Formula & System & Theory & Remark & Infrared band strength per cell, summed over the two in-plane axes [km/mol] \\
\hline
α-cristobalite SiO2(101) with 4.9 single silanols per nm² & band of the Si-O stretch of OH bonded to Si (mixed with the bend of OH bonded to Si; motion of the slab's own bonds; the lower in wavenumber of 2 such; 2 modes per cell) at the reacting site before the step B-O-H* + HfCl4 → B-O-HfCl3* + HCl (earlier: BCl3 binds at O-H and loses Cl as HCl, then H2O replaces the grafted group's Cl with OH, releasing HCl (twice)), 1.6 nm² cell & PBEsol & not checked against measurements; rough, from few k-points & 180 \\